Simulation summary

ωB97M-V//ωB97X-D3(BJ) run on gas-phase ion-pair formation e⁻ + RuEt(CO) → Ru(CO)⁻ + C2H5⁺ + e⁻ (remark: not checked against measurements) finished: thermochemical threshold energy at 0 K = 9.49 eV
ωB97M-V//ωB97X-D3(BJ) run on gas-phase dissociative ionization e⁻ + B(O)Me → BO + CH3⁺ + 2 e⁻ (remark: not checked against measurements) finished: thermochemical threshold energy at 0 K = 14.76 eV
CCSD(T)//ωB97X-D3(BJ) run on the gas-phase dissociative electron attachment e⁻ + POI → PO⁻ + I (remark: not checked against measurements) finished: thermochemical threshold energy at 0 K = 1.19 eV
ωB97M-V//ωB97X-D3(BJ) run on the gas-phase dissociative electron attachment e⁻ + BiPh3 → BiPh2 + Ph⁻ (remark: not checked against measurements) finished: thermochemical threshold energy at 0 K = 1.56 eV
PBE0-D3(BJ)//ωB97X-D3(BJ) run on Cl⁺ fragment ion production via e⁻ + C2Cl4 → CCl2CCl + Cl⁺ + 2e⁻ in the gas phase, parent molecule: tetrachloroethylene finished: thermochemical threshold energy at 0 K = 16.74 eV
r²SCAN-D4//ωB97X-D3(BJ) run on the gas-phase dissociative ionization e⁻ + SnMe(NH2)2 → Sn(NH2)2⁺ + CH3 + 2 e⁻ (remark: not checked against measurements) finished: thermochemical threshold energy at 0 K = 9.13 eV
B2GP-PLYP-D3(BJ)//ωB97X-D3(BJ) run on O⁺ fragment ion production via e⁻ + VO(OH)2 → V(OH)2 + O⁺ + 2e⁻ in the gas phase (remark: not checked against measurements) finished: thermochemical threshold energy at 0 K = 19.91 eV
ωB97M-V//ωB97X-D3(BJ) run on dissociative electron ionisation of an isolated TaO2 molecule into TaO⁺, atomic oxygen and 2 outgoing electrons (remark: not checked against measurements) finished: thermochemical threshold energy at 0 K = 14.58 eV
PBE0-D3(BJ)//ωB97X-D3(BJ) run on the gas-phase dissociative electron attachment e⁻ + InH(OMe)2 → InH(OMe) + OCH3⁻ (remark: not checked against measurements) finished: thermochemical threshold energy at 0 K = 1.51 eV
CCSD(T)//ωB97X-D3(BJ) run on gas-phase dissociative electron attachment e⁻ + ZnEt(OEt) → ZnEt⁻ + OEt (remark: not checked against measurements; a structure keeps a stray imaginary mode) finished: thermochemical threshold energy at 0 K = 3.05 eV
ωB97M-V//ωB97X-D3(BJ) run on gas-phase dissociative electron attachment e⁻ + iPrCpH → C8H11⁻ (SMILES C[C](C)C1=CC=CC1) + H, parent molecule: 1-isopropylcyclopentadiene (remark: not checked against measurements) finished: thermochemical threshold energy at 0 K = 2.83 eV
r²SCAN-D4//ωB97X-D3(BJ) run on gas-phase ion-pair formation e⁻ + Mo(NtBu)H → MoH⁻ + NtBu⁺ (rearranged) + e⁻ (remark: not checked against measurements; a ground state's spin is unsure) finished: thermochemical threshold energy at 0 K = 9.48 eV